First-principles data

Crystal & Case & Functional & ZPE(TS) − ZPE(adsorbed state) [eV] & ZPE correction to the apparent activation barrier, measured from the separated reactants [eV] & Zero-point correction to E_ads before reaction [eV] & Zero-point vibrational contribution to the energy of reaction, from isolated reactants to isolated products [eV] \\
\hline
α-cristobalite SiO2(101) with single silanols (one OH per surface Si) at 4.9 per nm² & reaction O-GaCl2* + Sb(SiMe3)3 → O-GaCl(Sb(SiMe3)2)* + SiMe3Cl (ligand swap with a co-reactant; following O-H* + GaCl3 → O-GaCl2* + HCl; the grafted Ga is bonded to one O and one OH of the surface), in-plane supercell area 1.63 nm² & r2SCAN+rVV10 & -0.01 & -0.02 & -0.01 & -0.01 \\